{"compound": "Fe3CoPtNi5", "space_group": "Pm", "method": "PBEsol", "average DOS within approximately ±0.4 eV of the Fermi level [states/eV per atom]": 0.971, "degree of spin polarisation around E_F [%]": -48.22, "highest spin magnetic moment among all atomic sites [μ_B]": 2.696, "mixing enthalpy with respect to P2/m Fe₃Pt₂Ni₅ and P2/m Fe₃Co₂Ni₅ [meV per atom]": 6.408}
{"compound": "Pt₂Te", "space_group": "P6₃/mmc, #194", "system": "(101̄0) surface plane, slab thickness = 13.5 Å", "method": "r²SCAN", "workfunction [eV]": 4.93}
{"compound": "LaPd2Ga", "space_group": "R-3m", "system": "(11-20) surface, 8.8 Å film", "method": "rev-vdW-DF2", "average DOS within approximately ±0.2 eV of the Fermi level [states/eV per atom]": 0.641}
{"compound": "ordered Ga₀.₈Al₀.₂P₀.₂Sb₀.₈", "space_group": "Imm2, #44", "system": "(100) surface plane, slab thickness = 8.5 Å", "method": "r²SCAN", "electron affinity [eV]": 4.22}
{"compound": "W5Ag2", "space_group": "C2/m", "system": "(110) surface, 8.7 Å film", "method": "r2SCAN+SOC", "remark": "doubtful: it includes the strain energy of another functional's geometry", "specific surface energy [J m⁻²]": 2.82}
{"compound": "VTa₄N₅", "space_group": "P6̄m2, #187", "system": "Ni replacing vanadium, substituted fraction x = 1/4", "method": "HSE06", "average DOS within approximately ±0.4 eV of the Fermi level [states/eV per atom]": 0.097, "degree of spin polarisation around E_F [%]": 34.76, "M_tot per cell [μ_B]": 3.476, "highest spin magnetic moment among all atomic sites [μ_B]": 1.109}
{"compound": "TlGeSbBr₆", "space_group": "P312, #149", "system": "(112̄0) surface plane, slab thickness = 14.3 Å", "method": "HSE06", "VBM depth below vacuum [eV]": 6.64}
{"compound": "CuLa₃", "space_group": "P4/mmm, #123", "method": "r2SCAN+SOC", "formation energy [eV per atom]": -0.05}
{"compound": "Pt₃B₂", "space_group": "R3̄c, #167", "method": "PET-OMAD-S (machine-learned potential)", "lowest zone-center optical phonon frequency (negative if imaginary) [cm^-1]": 82.43}
{"compound": "OsZnF₆", "space_group": "R3̄, #148", "system": "Nb replacing Os, substituted fraction x = 1/4", "method": "r²SCAN", "a [Å]": 5.037, "lattice constant c [Å]": 13.95, "average nearest-neighbor distance at the 6-coordinate dopant site [Å]": 1.919, "volume change per atom [%]": 1.615}
{"compound": "Mg₂SbAsTe₄Br₂", "space_group": "Cm, #8", "method": "PBEsol", "formation energy [eV per atom]": -0.62}
{"compound": "AgRbO₂", "space_group": "Cmcm, #63", "system": "N replacing O, substituted fraction x = 1/16", "method": "r2SCAN+D4", "M_tot per cell [μ_B]": 1, "highest spin magnetic moment among all atomic sites [μ_B]": 0.768}
{"compound": "AlGa₃N₃As", "space_group": "Cm, #8", "system": "Si replacing Ga (next to 4 N), dopant: Si, 8.33%", "method": "r²SCAN", "a [Å]": 12.40, "unit cell dimension b [Å]": 3.362, "lattice constant c [Å]": 5.874, "average nearest-neighbor distance at the 4-coordinate dopant site [Å]": 1.860, "volume change per atom [%]": -0.458}
{"compound": "PdIr₂Fe", "space_group": "R3̄m, #166", "method": "PBEsol", "C12 [GPa]": 186.1, "C13 [GPa]": 149.5, "C33 [GPa]": 509.7, "C44 [GPa]": 116.5, "highest spin magnetic moment among all atomic sites [μ_B]": 2.231, "ν_VRH": 0.278}
{"compound": "SrS₂O₆", "space_group": "R3, #146", "system": "sheet, thickness of 3 layers", "method": "N12-SX", "VBM depth below vacuum [eV]": 9.12}
{"compound": "Rh6CuAl5", "space_group": "C2/m", "system": "neutral Rh-on-Al antisite (site 1 of 3), 36-atom cell, from the pure elements", "method": "MS1", "remark": "doubtful: it includes the strain energy of another functional's geometry", "formation energy [eV]": 3.45}
{"compound": "Co₁₂MoNb₂Ta", "space_group": "I4mm, #107", "system": "neutral Ta-on-Co antisite (site 1 of 4), 32 atoms/cell", "method": "r2SCAN+rVV10", "average DOS within approximately ±0.4 eV of the Fermi level [states/eV per atom]": 0.796}
{"compound": "Al₅PdRh₄", "space_group": "P4/mmm, #123", "method": "r2SCAN-L", "average DOS within approximately ±0.4 eV of the Fermi level [states/eV per atom]": 0.309}
{"compound": "Ga₂Y₆O", "space_group": "Fm3̄m, #225", "method": "r²SCAN", "a [Å]": 9.489, "theoretical density [g cm⁻³]": 5.355, "avg. NN distance r_NN [Å]": 2.573, "average distance d_avg from Ga to the 12 nearest atoms [Å]": 3.355}
{"compound": "Al₅Cu₂Ni₂Co", "space_group": "P4mm, #99", "system": "(110) surface plane, slab thickness = 4.1 Å", "method": "HSE06", "average DOS within approximately ±0.2 eV of the Fermi level [states/eV per atom]": 0.264, "degree of spin polarisation around E_F [%]": 11.02, "highest spin magnetic moment among all atomic sites [μ_B]": 1.768}
{"compound": "HfZrN2O", "space_group": "I4mm", "system": "(100) surface, 4.0 Å film", "method": "HSE06", "specific surface energy [J m⁻²]": 1.07}
{"compound": "Nb₂PtSe₆", "space_group": "C2/m, #12", "system": "neutral interstitial O atom, 27 atoms/cell", "method": "rVV10", "average DOS within approximately ±0.4 eV of the Fermi level [states/eV per atom]": 0.252}
{"compound": "InAu₂Ni", "space_group": "P4/mmm, #123", "system": "neutral Ni monovacancy, 32-atom supercell, referenced to the pure elements", "method": "HSE06", "remark": "doubtful: it includes the strain energy of another functional's geometry", "formation energy [eV]": 0.10}
{"compound": "Mo₂TiS₃Se₃", "space_group": "Cm, #8", "system": "sheet, thickness of 2 layers", "method": "r2SCAN+rVV10", "remark": "doubtful", "VBM depth below vacuum [eV]": 6.00}
{"compound": "OsBaTeO₆", "space_group": "P312, #149", "system": "neutral interstitial Li atom, 27 atoms/cell", "method": "r²SCAN", "M_tot per cell [μ_B]": 5, "highest spin magnetic moment among all atomic sites [μ_B]": 1.370}
{"compound": "Al₃Cu₂Ru", "space_group": "P4/mmm, #123", "system": "(101) surface plane, slab thickness = 14.2 Å", "method": "r2SCAN+rVV10", "specific surface energy [J m⁻²]": 2.31}
{"compound": "Zn₅MgSe₄Te₂", "space_group": "P31m, #157", "system": "(101̄0) surface plane, slab thickness = 18.5 Å", "method": "TM", "remark": "doubtful: it includes the strain energy of another functional's geometry", "specific surface energy [J m⁻²]": 0.34}
{"compound": "MgLa3Zn4", "space_group": "R-3m", "method": "PBEsol", "average DOS within approximately ±0.2 eV of the Fermi level [states/eV per atom]": 0.788, "Voigt–Reuss–Hill shear modulus [GPa]": 22.97, "Hill-averaged Young's modulus [GPa]": 60.00, "C11 [GPa]": 90.17, "C12 [GPa]": 38.37, "C13 [GPa]": 32.40}
{"compound": "MnZnAsO", "space_group": "P4mm, #99", "system": "neutral As self-interstitial, 32-atom supercell, referenced to the pure elements", "method": "PBEsol", "remark": "doubtful", "formation energy [eV]": 0.65}
{"compound": "La3NTeSe", "space_group": "P21/m", "system": "(010) surface, 4.2 Å film", "method": "optB88-vdW", "average DOS within approximately ±0.2 eV of the Fermi level [states/eV per atom]": 0.821}
{"compound": "CuIrS2", "space_group": "R-3m", "system": "(11-20) surface, 3.6 Å film", "method": "r2SCAN+SOC", "calculated band gap [eV]": 0.00}
{"compound": "Y3NiIn5", "space_group": "P-62m", "system": "(10-10) surface, 6.4 Å film", "method": "PBEsol+DMFT", "largest lasting magnetic moment of any d shell in the paramagnetic regime [μ_B]": 0.066, "maximum short-time (τ = 0) d-shell moment [μ_B]": 1.009, "quasiparticle mass enhancement 1/Z": 1.026}